At the PET-OMAD-S (machine-learned potential) level, IrPt2PdSi4 in Pm shows a bulk modulus K of 190 GPa.

According to MACE-MPA-0 (machine-learned potential), Cs2YbBrCl3 in Cmcm, no. 63 has a V/N of 38 A^3/atom.

According to PET-OMat-S (machine-learned potential), Mn2Hf3Si4 in C2/m has a lowest optical-branch frequency at the BZ center (negative for an imaginary mode) of 91.22 cm-1.

At the r²SCAN+SOC level, Ta2Pb in I4/mmm, no. 139 shows a V/N of 20 A^3/atom.

According to MS0, Ba3Lu2O6 in I4/mmm, no. 139 has a V/N of 18 A^3/atom.

At the B1WC level, Cs2NaMnH6 in P-3m1, no. 164 ((0001) biaxial strain, ε = -3%) (remark: doubtful) shows a calculated VBM–CBM gap of 2.4 eV.

At the PET-OMat-S (machine-learned potential) level, RbFeF6 in R-3, no. 148 shows a stiffness matrix element C44 of 6.07 GPa, a Poisson's ratio νH in the Hill approximation of 0.286, an aggregate compressional wave velocity VP of 2.745 km/s, an aggregate shear-wave velocity VS of 1.502 km/s and a Debye temperature (elastic) of 195.3 K.

According to hybrid DFT (HSE06), Pd4Sn2BiSb in F222, no. 22 has a calculated VBM–CBM gap of 0.0 eV.

According to DFT (r2SCAN), RuW3C2N2 in P3m1, no. 156 has a V/N of 10 A^3/atom.

At the DFT (r2SCAN) level, CrPtF6 in P-1, no. 2 (in the CuPtF6 lattice) shows a magnetization M of 0.2 Bohr magnetons per atom.

According to TASK, TeBi2 in P-3m1, no. 164 (pressurized to 1 GPa) has a calculated VBM–CBM gap of 0.0 eV.

According to DFT-PBEsol, V3Se4 in P-1, no. 2 (under uniaxial strain of -1.5% in the [001] direction) has a maximum first-shell bond length around vanadium of 2.773 Å and an avg. transverse strain εT of 0.411 %.

At the hybrid DFT (HSE06) level, SrPbNb4O12 in P2/m, no. 10 shows a calculated VBM–CBM gap of 3.8 eV.

According to rev-vdW-DF2, Sn3SeTe2 in P-3m1, no. 164 (in the Ge3SeTe2 lattice) has a Poisson's ratio νH in the Hill approximation of 0.338.

At the DFT (r2SCAN) level, CrGaB2O6 in R-3 (spins parallel) shows a maximum spin magnetic moment on a single atom of 2.881 μB.

According to DFT (LDA), ordered AuI2Br0.5Cl0.5 in Pm, no. 6 (remark: doubtful: it includes the strain energy of another functional's geometry) has a ΔEf of -0.3 eV atom⁻¹.

According to MACE-MPA-0 (machine-learned potential), K2ZnCoH6 in P-3m1, no. 164 has a ΔEf of -0.2 eV atom⁻¹.

At the hybrid DFT (HSE06) level, Mg6GeO8 in Fm-3m, no. 225 ((001) biaxial strain, ε = +0.8%) shows a calculated VBM–CBM gap of 6.1 eV.

At the DFT (r2SCAN) level, ordered NbAs0.5P0.5 in Cm, no. 8 (under uniaxial strain of -1.5% in the [001] direction) shows a V/N of 17 A^3/atom.

According to DFT-PBEsol, CaEu2Al6Ge6 in P-31m, no. 162 (-4.5% equibiaxial strain in (0001), other strain components zero) has a nearest-neighbor distance averaged over all atoms of 2.547 Å, a distance from aluminum to the closest atom in its first coordination shell of 2.453 Å and a maximum first-shell bond length around aluminum of 2.589 Å.

At the PET-OMat-S (machine-learned potential) level, Ga6NAs5 in P3m1, no. 156 shows a ΔEf of -0.2 eV atom⁻¹.

According to PET-OMat-S (machine-learned potential), ZrPdAuTl in F-43m, no. 216 has a ΔEf of -0.3 eV atom⁻¹.

At the GW (G0W0@r²SCAN) level, CoRh3Bi4S4 in R3 shows a calculated VBM–CBM gap of 0.9 eV.

At the DFT (r2SCAN) level, strontium nitride chloride in R-3m, no. 166 (in the Ca2NCl lattice) (remark: doubtful) shows a directionally averaged hole effective mass (harmonic mean) of 2.067 m_e.

At the DFT (LDA) level, CuAgPtNiAl4 in Pmmm, no. 47 shows a V/N of 13 A^3/atom.

At the GLLB-SC level, cubic CaSiO3 perovskite in Pm-3m (at 6 GPa) shows a calculated Eg^dir of 8.650 eV.

According to DD-r²SCANH, ordered BeSiP0.5As1.5 in C2, no. 5 has a calculated Eg^dir of 1.743 eV and a median optical transition energy of 5.401 eV.

According to DFT (r2SCAN), ordered Mg0.75Hg0.25TiN2 in P1, no. 1 has a ρ_calc of 4.645 g/cm^3, a nearest-neighbor distance averaged over all atoms of 1.975 Å, an a-axis length of 5.294 Å, a lattice constant b of 5.775 Å, a lattice parameter c of 6.748 Å and a mean Hg-site bond distance (CN = 4) of 2.295 Å.

At the DFT-PBEsol level, Mn3Ni2IrSi6 in C2/m, no. 12 (remark: without LO-TO splitting) shows a highest-frequency Γ mode without LO–TO splitting of 393 cm-1.

At the Stillinger-Weber (force field) level, ordered Cd0.375Zn0.625S0.75Te0.25 in P3m1, no. 156 shows a Hill shear modulus of 37.64 GPa, a polycrystalline Young's modulus (Hill) of 98.62 GPa, a stiffness matrix element C11 of 154.7 GPa, a stiffness matrix element C12 of 67.48 GPa, a stiffness matrix element C13 of 52.85 GPa and a stiffness matrix element C33 of 128.3 GPa.

At the hybrid DFT (HSE06) level, Mn3ZnSeTe3 in P3m1, no. 156 (in the Cd3ZnSeTe3 lattice) shows a strong optical absorption onset E_onset at 10 μm⁻¹ of 3.296 eV, a reflectance at 589 nm of 20.65 %, a refractive index at 589 nm of 2.664, a k at 589 nm of 0.076, a refractive index at 193 nm of 1.982 and a k at 193 nm of 1.946.

According to DFT (r2SCAN), HfNb3Co8Ru4 in Pm-3m, no. 221 (remark: doubtful) has a V/N of 14 A^3/atom.